PbCd<sub>2</sub>SeTe<sub>2</sub>(010) [Cm], 4.5 Å film | DFT-PBEsol | γ<sub>surf</sub>: 0.22 J/m²
Pb<sub>3</sub>Se<sub>2</sub>Te(10-10) [P-3m1], 11.4 Å film | optB88-vdW (remark: doubtful: it includes the strain energy of another functional's geometry) | γ<sub>surf</sub>: 0.51 J/m²
La<sub>2</sub>NiGa<sub>6</sub>(111) [Fm-3m], 10.2 Å film | DFT-r2SCAN | γ<sub>surf</sub>: 1.19 J/m²
AuGa<sub>2</sub>(111) [Fm-3m], 3.5 Å film | DFT (LDA) (remark: doubtful: it includes the strain energy of another functional's geometry) | γ<sub>surf</sub>: 0.73 J/m²
wilkmanite (Ni3Se4) [C2/m], (001) surface, 10.5 Å film | DFT-PBEsol | γ<sub>surf</sub>: 1.04 J/m²
Ti<sub>3</sub>TaGa<sub>2</sub>C<sub>2</sub>(11-20) [P3m1], 4.6 Å film | PET-OMat-S (machine-learned potential) | γ<sub>surf</sub>: 2.36 J/m²
α-cristobalite GeO2 [P41212], (101) surface, 4.1 Å film | DFT-HSE06 | γ<sub>surf</sub>: 0.37 J/m²
CsK<sub>2</sub>AsO<sub>4</sub>(100) [I-42m], 15.9 Å film | SevenNet-l3i5 (machine-learned potential) | γ<sub>surf</sub>: 0.30 J/m²